Computed values

## NiH(tmeda)Cl adsorbed on Ni(111), tmeda: tetramethylethylenediamine
rev-vdW-DF2 results
remark: some starts fell apart, so it may be short-lived
shortest bond from adsorbate Ni to surface Ni: 2.38 Å
shortest bond from adsorbate Cl to surface Ni: 2.32 Å
shortest bond from adsorbate H to surface Ni: 1.76 Å
longest Ni-N bond length within the adsorbate: 2.12 Å
longest C-N bond length within the adsorbate: 1.49 Å
C-C bond length within the adsorbate: 1.51 Å

## Ni(CH2CHCH2) on Al/Ni-terminated NiAl(110) with 6.4 preadsorbed Al(CH3) per nm², 0.94 nm² surface supercell
rev-vdW-DF2 results
remark: the layer rearranges into a higher form than its reference, and a lower one may exist
shortest bond from adsorbate Ni to surface Ni: 2.45 Å
shortest bond from adsorbate Ni to surface Al: 2.55 Å
longest Ni-C bond length within the adsorbate: 2.08 Å
C-H bond length within the adsorbate: 1.09 Å
C-C bond length within the adsorbate: 1.41 Å